DFT results

Formula	System	Theory	Remark	Quadrupole coupling C_Q of ¹¹⁵In [MHz]
a-InGaZnO<sub>4</sub>	In atom (bonded to 4 O; to 5 O without the defect; 2.59 Å from the defect) at an O vacancy (charge 0; the missing O was bonded to 2 In and 2 Ga; nearest metals In at 1.6 Å, Ga at 2.0 Å, Ga at 2.4 Å, In at 2.6 Å and Zn at 2.9 Å)	HSE06 on r²SCAN geometries	such values missed their lab check, which had only other elements; a learned potential made the glass	143